Calculated properties

We ran HSE06 on r²SCAN geometries on an O atom (bonded to 2 In and 1 Zn; 3.65 Å from the defect) at interstitial H (charge -1; as H on metal; nearest metals In at 1.9 Å, In at 2.0 Å, Ga at 2.7 Å, In at 3.1 Å and Zn at 3.2 Å) in amorphous In-Ga-Zn oxide (In:Ga:Zn = 2:3:1) (remark: such values missed their lab check; a learned potential made the glass; usually not the lowest form at this charge; includes a lasting rearrangement of the glass) and found that its C_Q (e²qQ/h) of ¹⁷O is 3.42 MHz. We ran DFT-r2SCAN on an O atom (bonded to 3 Ga; 3.31 Å from the defect) at an O vacancy holding two H (charge 0; as two H on metals; the missing O was bonded to 2 Ga and 2 Zn; nearest metals Ga at 2.2 Å, Ga at 2.4 Å, Zn at 2.5 Å, Zn at 2.6 Å and Ga at 3.6 Å) in a-GaZnO (Ga:Zn = 2:1) (remark: such values missed their lab check; a learned potential made the glass) and found that its C_Q (e²qQ/h) of ¹⁷O is 5.51 MHz and its η (EFG) is 0.15. We ran HSE06 on r²SCAN geometries on an O atom (bonded to 4 In at 2.12 to 2.43 Å) in a-InZnO (In:Zn = 5:1) (melt-quench model no. 4, without defects) (remark: such values missed their lab check; a learned potential made the glass) and found that its C_Q (e²qQ/h) of ¹⁷O is 1.76 MHz. We ran LAK on r²SCAN geometries on an O atom (bonded to 2 Ga and 1 Zn; 3.76 Å from the defect) at interstitial H (charge -1; as a hydroxyl; nearest metals Zn at 2.4 Å, In at 2.6 Å, Ga at 2.6 Å, Ga at 2.6 Å and Zn at 2.7 Å) in amorphous indium gallium zinc oxide with an atomic ratio of In:Ga:Zn = 1:3:6 (remark: such values missed their lab check; a learned potential made the glass; metals trap two of the electrons, and in HSE06 such forms are almost never as stable as charge +1) and found that its C_Q (e²qQ/h) of ¹⁷O is 3.87 MHz. We ran HSE06 on r²SCAN geometries on an O atom (bonded to 3 Ga at 1.85 to 2.01 Å) in a-GaZnO (Ga:Zn = 5:1) (melt-quench model no. 8, without defects) (remark: such values missed their lab check; a learned potential made the glass) and found that its C_Q (e²qQ/h) of ¹⁷O is 5.89 MHz. When an O atom (bonded to 1 Ga and 3 Zn at 1.86 to 2.30 Å) in a-GaZnO (Ga:Zn = 1:5) (melt-quench model no. 7, without defects) is calculated with HSE06 on r²SCAN geometries (remark: such values missed their lab check; a learned potential made the glass), the C_Q (e²qQ/h) of ¹⁷O is -3.13 MHz. When an O atom (bonded to 1 Ga and 2 Zn; 3.70 Å from the defect) at an O vacancy holding one H (charge -1; as H on metal; the missing O was bonded to 1 In, 1 Ga and 1 Zn; nearest metals Zn at 1.7 Å, Ga at 1.7 Å, In at 2.3 Å, In at 2.8 Å and Zn at 3.2 Å) in amorphous indium gallium zinc oxide with an atomic ratio of In:Ga:Zn = 2:1:3 is calculated with LAK on r²SCAN geometries (remark: such values missed their lab check; a learned potential made the glass; it may ionize in a larger cell; metals trap two of the electrons, and in HSE06 such forms are almost never as stable as charge +1), the C_Q (e²qQ/h) of ¹⁷O is 4.82 MHz. When an O atom (bonded to 4 In; 2.96 Å from the defect) at an O vacancy with one H 3.1 Å away (charge -1; as H on metal; the missing O was bonded to 3 In; the metals nearest to the vacant site are In at 1.5 Å, In at 2.1 Å, In at 2.4 Å, Zn at 2.4 Å and In at 3.6 Å) in a-InZnO (In:Zn = 2:1) is calculated with LAK on r²SCAN geometries (remark: such values missed their lab check; a learned potential made the glass; it may ionize in a larger cell; metals trap two of the electrons, and in HSE06 such forms are almost never as stable as charge +1; includes a lasting rearrangement of the glass), the C_Q (e²qQ/h) of ¹⁷O is 1.06 MHz. When an O atom (bonded to 1 In and 2 Zn; to 1 In and 3 Zn without the defect; 1.53 Å from the defect) at interstitial H (charge -1; as a hydroxyl; nearest metals Zn at 2.3 Å, Zn at 2.5 Å, Zn at 2.7 Å, In at 2.7 Å and In at 2.7 Å) in amorphous In-Zn oxide (In:Zn = 1:3) is calculated with HSE06 on r²SCAN geometries (remark: such values missed their lab check; a learned potential made the glass; it may ionize in a larger cell; metals trap two of the electrons, and in HSE06 such forms are almost never as stable as charge +1), the C_Q (e²qQ/h) of ¹⁷O is 2.70 MHz. When an O atom (bonded to 3 Ga and 1 Zn; 3.06 Å from the defect) at interstitial H (charge +1; as a hydroxyl; nearest metals Zn at 2.5 Å, Ga at 2.6 Å, In at 2.6 Å, Ga at 2.8 Å and Ga at 2.8 Å) in amorphous indium gallium zinc oxide with an atomic ratio of In:Ga:Zn = 1:4:1 is calculated with LAK on r²SCAN geometries (remark: such values missed their lab check; a learned potential made the glass; includes a lasting rearrangement of the glass), the C_Q (e²qQ/h) of ¹⁷O is -1.17 MHz. We ran LAK on r²SCAN geometries on an O atom (of a hydroxyl; neighbours Ga at 1.92 Å (which has 4 O), In at 2.14 Å (5 O); H at 1.007 Å; 1.01 Å from the defect) at interstitial H (charge -1; as a hydroxyl; nearest metals Ga at 2.3 Å, Ga at 2.5 Å, In at 2.5 Å, In at 3.2 Å and In at 3.2 Å) in a-InGaO (In:Ga = 1:1) (remark: such values missed their lab check; a learned potential made the glass; metals trap two of the electrons, and in HSE06 such forms are almost never as stable as charge +1; includes a lasting rearrangement of the glass) and found that its C_Q (e²qQ/h) of ¹⁷O is 5.28 MHz and its η (EFG) is 0.83. We ran LAK on r²SCAN geometries on an O atom (bonded to 3 Ga; 2.88 Å from the defect) at an O vacancy holding one H (charge -1; as H on metal; the missing O was bonded to 3 Ga; nearest metals Ga at 1.9 Å, Ga at 2.1 Å, Ga at 2.4 Å, Ga at 2.7 Å and Ga at 3.4 Å) in amorphous In-Ga oxide (In:Ga = 1:2) (remark: such values missed their lab check; a learned potential made the glass; it may ionize in a larger cell; metals trap two of the electrons, and in HSE06 such forms are almost never as stable as charge +1) and found that its C_Q (e²qQ/h) of ¹⁷O is 5.31 MHz.